{"compound": "GaN (gallium(III) nitride)", "space_group": "P63mc, No. 186", "system": "primary Ga recoil, wurtzite lattice, 4 N nearest neighbours, simulation cell of 192 atoms at 0 K, initial velocity at roughly 3° to [000-1] and 69° to the direction towards a bonded neighbour, along a line passing 0.2 Å from the N atom 3.2 Å in front, a single 51.4 eV recoil event", "method": "PBEsol on r2SCAN geometries", "remark": "not checked against measurements", "highest potential energy of any trajectory frame, referenced to the ideal crystal [eV]": 38.12}